At the DFT-r2SCAN level, a largely disordered Be<sub>3</sub>Ta gate on a-HfO<sub>2</sub>, with 4.5 interfacial O atoms per nm² (remark: a learned potential made the glass; this method failed its lab check) shows an effective metal work function of 3.717 eV. According to r2SCAN+rVV10, the tetragonal Ta<sub>3</sub>B<sub>2</sub>(100)/orthorhombic LaAsTe(001) interface (remark: this method failed a lab check: work of separation) has an interface separation energy of 2.46 J/m². According to dielectric-dependent PBE0, amorphous Y1O1.09N0.27 on 4H-SiC (remark: a learned potential made the glass) has a theoretical band gap of the dielectric of 3.799 eV. According to r2SCAN+rVV10, P213 CoSi(110) on Cmcm ZrSi2(010) has an interface separation energy of 3.10 J/m², a minimum atom–atom distance between film and substrate of 2.35 Å and a work function difference (CoSi minus ZrSi<sub>2</sub>) of 1.69 eV. According to dielectric-dependent PBE0, a-Mg<sub>0.7</sub>P<sub>0.3</sub>O<sub>1.45</sub> on GaN (remark: a learned potential made the glass) has a theoretical band gap of the dielectric of 7.620 eV. At the r2SCAN with HSE06 band edges level, Si(110) with a TiSi overlayer, with segregated Sb (remark: this method failed its lab check) shows an n-type SBH of 0.38 eV and a p-type SBH of 0.74 eV. At the r2SCAN+rVV10 level, the hexagonal C(0001)/TaN(11-20) [P-62m] interface shows an interface separation energy of 0.46 J/m². According to r2SCAN+rVV10, the RuAl(110)–OsB<sub>2</sub>(110) interface has an interface distance d<sub>int</sub> of 1.73 Å. According to r2SCAN with HSE06 band edges, a crystalline Mo<sub>3</sub>NbN<sub>4</sub> gate on a-HfO<sub>2</sub>, with 7 interfacial O atoms per nm² (remark: a learned potential made the glass; doubtful) has a p-type SBH of 2.676 eV. According to DFT-r2SCAN, O-terminated diamond(001) with an Er<sub>3</sub>Si<sub>5</sub> overlayer has an interface energy E<sub>int</sub> of -3.54 J/m². According to dielectric-dependent PBE0, a-B<sub>0.8</sub>Hf<sub>0.2</sub>O<sub>1.6</sub> on 4H-SiC (remark: a learned potential made the glass) has a theoretical band gap of the dielectric of 9.036 eV. At the r2SCAN+rVV10 level, Al(111) on O-ended PtCoO2(0001) (delafossite structure) (remark: this method failed its lab check) shows a work of interfacial separation per unit area of 4.24 J/m², an adhesion work (no more than twice the surface energy of the metal) of 2.06 J/m² and a wetting angle θ of 0 °. According to r2SCAN+rVV10, the hexagonal Zr(10-10)/trigonal MgAl<sub>2</sub>C<sub>2</sub>(10-11) interface has a minimum atom–atom distance between film and substrate of 2.34 Å and an interface dipole potential of 0.92 eV. According to r2SCAN with hybrid band edges, a-HfO<sub>1.71</sub>N<sub>0.19</sub> on Si (remark: a learned potential made the glass; this method failed its lab check) has a CBM of HfO1.71N0.19 relative to Si of 1.387 eV and a VBM of Si relative to HfO1.71N0.19 of 2.792 eV. According to r2SCAN+rVV10, the tetragonal Hf<sub>3</sub>Ge(100)/monoclinic Lu<sub>2</sub>WO<sub>6</sub>(100) interface has a minimum atom–atom distance between film and substrate of 2.00 Å and an interface dipole potential of -0.45 eV. At the r2SCAN+rVV10 level, the NbS<sub>2</sub>–single-layer α-In<sub>2</sub>Se<sub>3</sub> (octahedral In down) interface shows a work of separation without relaxation of 0.261 J/m², a vertical distance between the monolayer and the surface of 3.274 Å, a contact work function of 6.300 eV and a change in vacuum level upon adsorption of the 2D material of -1.540 eV. According to r2SCAN+rVV10, Cu3Au(111) on PdSi(011) (MnP structure) has a work of interfacial separation per unit area of 2.71 J/m², an adhesion work (no more than twice the surface energy of the metal) of 2.71 J/m², a wetting angle θ of 48 ° and an interface distance d<sub>int</sub> of 1.64 Å. According to HSE06 + SOC, a Hg<sub>0.25</sub>Cd<sub>0.75</sub>Te/CdSe<sub>0.5625</sub>Te<sub>0.4375</sub> heterostructure, (001) orientation, at the in-plane lattice constant of CdTe has a CBM of CdSe<sub>0.5625</sub>Te<sub>0.4375</sub> relative to Hg<sub>0.25</sub>Cd<sub>0.75</sub>Te of -0.052 eV, a VBM of Hg<sub>0.25</sub>Cd<sub>0.75</sub>Te relative to CdSe<sub>0.5625</sub>Te<sub>0.4375</sub> of 0.280 eV, a theoretical E<sub>g</sub>(Hg<sub>0.25</sub>Cd<sub>0.75</sub>Te) of 0.805 eV and a theoretical E<sub>g</sub>(CdSe<sub>0.5625</sub>Te<sub>0.4375</sub>) of 1.032 eV. At the r2SCAN+rVV10 level, Pm-3m SrMg(110) on P3121 GeO2(10-11) shows a minimum atom–atom distance between film and substrate of 2.00 Å. At the r2SCAN+rVV10 with HSE06 band edges level, I4/mcm Mo5Si3(101) on P4/ncc Sr3SiO5(110) (remark: this method failed a lab check: a barrier's change between two metals on one substrate) shows an n-type SBH of 2.43 eV and a p-type SBH of 3.18 eV. At the a dielectric-dependent hybrid + SOC level, a La<sub>0.5</sub>Y<sub>0.5</sub>ScO<sub>3</sub>/Ba<sub>0.5</sub>Sr<sub>0.5</sub>Zr<sub>0.25</sub>Ti<sub>0.75</sub>O<sub>3</sub> heterostructure, (001) orientation, at the in-plane lattice constant of Ba<sub>0.5</sub>Sr<sub>0.5</sub>Zr<sub>0.25</sub>Ti<sub>0.75</sub>O<sub>3</sub> (remark: this method failed a lab check: barrier for electrons) shows a CBM of Ba<sub>0.5</sub>Sr<sub>0.5</sub>Zr<sub>0.25</sub>Ti<sub>0.75</sub>O<sub>3</sub> relative to La<sub>0.5</sub>Y<sub>0.5</sub>ScO<sub>3</sub> of -2.641 eV. At the r2SCAN+rVV10 with HSE06 band edges level, P-43m Cu3VS4(110) on Pnma YCrO3(100) shows a VBM of Cu<sub>3</sub>VS<sub>4</sub> relative to YCrO<sub>3</sub> of 1.20 eV and a CBM of Cu<sub>3</sub>VS<sub>4</sub> relative to YCrO<sub>3</sub> of -1.23 eV. According to r2SCAN+rVV10, the hexagonal Ru(0001)/rhombohedral Bi<sub>2</sub>Se<sub>3</sub>(0001) interface (remark: this method failed a lab check: work of separation) has an interface separation energy of 1.52 J/m². At the r2SCAN+rVV10 with HSE06 band edges level, the Sn(100)–LaAlO<sub>3</sub>(10−10) interface shows an n-type SBH of 1.27 eV.